DFT results

Compound	Space group	Case	Functional	Remark	Result
Si-substituted AlSb (F-43m, Sb-site dopant fraction 6.25%, dopant concentration 1.1×10²¹ cm⁻³)	-	neutral dopants in a periodic supercell, lattice constants fixed at the undoped r2SCAN+rVV10 values, without SOC	LAK on r2SCAN geometries	the same calculation in HSE06 missed its lab check	theoretical change in the band gap (undoped host with as many holes in jellium) 0.028 eV; optical effective mass (undoped host with as many holes in jellium) 0.449 m_e; unscreened plasma energy (undoped host with as many holes in jellium) 1.81 eV
bixbyite In2O3	Ia-3	N on O's site next to a vacancy of In, on the In site with 6 O neighbours at a mean 2.19 Å, net spin 0 μB at charge +2 and 1 μB at charge +1	r²SCAN	it has rearranged away from the named sites; one charge is never the lowest (negative U); from an extrapolated curve; such barriers missed their lab check, and real ones can be far lower	classical capture barrier from the configuration-coordinate curves (electron capture at charge +2) 0.27 eV; Marcus capture barrier (electron capture at charge +2) 0.26 eV